With DFT-r2SCAN, we obtain for an O atom (neighbours Zn at 2.03 Å (which has 4 O), In at 2.12 Å (6 O), In at 2.26 Å (6 O), In at 2.42 Å (5 O); 3.22 Å from the defect) at interstitial H (charge -1; as H on metal; nearest metals In at 1.8 Å, Zn at 1.9 Å, Zn at 2.1 Å, Zn at 2.3 Å and In at 3.2 Å) in a-InGaZnO<sub>4</sub> cooled at a rate of 3 × 10¹² K/s (remark: such values missed their lab check; a learned potential made the glass; usually not the lowest form at this charge; includes a lasting rearrangement of the glass) a quadrupole coupling C_Q of ¹⁷O of 3.00 MHz and a field-gradient asymmetry η of 0.32.